- O3Y2 in P6/mmm, #191, starting from the P321 structure: DFT-PBE formation energy -3.40 eV/atom [experiment: O3Y2 (Ia-3): formation enthalpy -3.9494 eV/atom (298 K)]
- Cd5Cu2 in P63/mmc, #194, +1.5% uniaxial deformation along [0001], cell otherwise fixed: PBE+D3(BJ) calculated band gap 0.00 eV
- CGe3Si3Sn in Cm, #8, ε_[010] = +1.5%, uniaxial: DFT-PBE energy relative to the unstrained cell 1.744 meV/atom, uniaxial stress, positive in tension 1.875 GPa
- Ba3NbO7Rh in I4mm, #107, (100) biaxial strain, ε = -1.2%: WC (remark: doubtful) density of states within about 0.4 eV of the Fermi level 0.230 states/eV per atom
- CdMg2Sn in F-43m, #216: DFT-PBEsol mean Fermi velocity 9.226 10⁵ m/s
- AgAsClNi in R3m, #160, (0001) biaxial strain, ε = +1.6%: DFT (LDA) calculated band gap 0.00 eV
- GeSi3O8 in P-4, +0.8% biaxial strain in the (001) plane: DFT-PBEsol electron effective mass 0.60 m_e
- zinc-blende Si0.5Ge0.5 in F-43m, #216: DFT (LDA) volume 21.1 Å³/atom
- ordered Ta0.75Nb0.25Se2, isolated sheet: DFT (r2SCAN) (remark: doubtful: it includes the strain energy of another functional's geometry) formation energy -0.89 eV/atom
- Cd3PbSe4 in Cm, #8, (100) biaxial strain, ε = +2.4%: PET-OMat-S+D3(BJ) (machine-learned potential) energy relative to the unstrained cell 5.864 meV/atom, mean in-plane stress, positive in tension 1.283 GPa
- 6H-SiC in P63mc, +1% uniaxial strain along [11-20], other dimensions held: DFT-PBE (remark: doubtful: the k-points may have missed a band edge, or a crossing of bands) electron effective mass 0.50 m_e [experiment: unstrained SiC (6H, P63mc): electron mass 0.69 m_e]
- MoNb in Cmmm, #65: DFT-PBE lattice constant a 3.228 Å, lattice constant b 4.601 Å, lattice constant c 4.525 Å, density 9.331 g/cm³, mean distance to the nearest neighbour 2.779 Å
- AuBi8Sb in C222, #21: DFT-PBEsol calculated band gap 0.00 eV
- MnV2RuO6 in R3: DFT-PBEsol volume 9.8 Å³/atom
- ordered Ta0.25Nb0.75C in Pmm2, #25, (100) biaxial strain, ε = +2.4%: PET-MAD-S 1.6 (machine-learned potential) volume 12.0 Å³/atom
- Pt2Pd2GeSi3 in Pm: LAK density of states within about 0.4 eV of the Fermi level 0.242 states/eV per atom
- HfSeSi in P4/nmm, #129, (001) biaxial strain, ε = +2%: DFT-PBEsol strain normal to the (001) plane -1.461 %
- CuGd2KS4 in Cmcm, #63: PBE+U volume 23.7 Å³/atom
- TaAl5 in P6322: WC (remark: doubtful) density of states within about 0.4 eV of the Fermi level 0.470 states/eV per atom
- CdGeO7SiSn in P1, #1, ε_[010] = +1.2%, uniaxial: DFT-PBEsol (remark: doubtful) hole mass (harmonic mean over directions) 2.322 m_e
- zinc-blende GaN in F-43m: DFT-PBEsol calculated smallest direct gap 1.722 eV [experiment: band gap 3.3 eV (cubic)]
- N2NbRu in P3m1, #156, under 6 GPa: DFT-PBEsol density of states within about 0.2 eV of the Fermi level 0.374 states/eV per atom, mean Fermi velocity 5.388 10⁵ m/s
- HfSi4Ta3 in Pmmn, #59: DFT (LDA) (remark: doubtful: it includes the strain energy of another functional's geometry) formation energy -0.35 eV/atom
- AgCu3O2 in Cmce, #64: DFT (LDA) electron effective mass 0.82 m_e